DFT results

Compound & Space group & Method & Remark & Total magnetic moment per atom [μB per atom] \\
\hline
TmPdPb & P-62m & PBE & 4f moments left out & 0.00 \\
YBC & Cmcm & HSE06 & - & 0.00 \\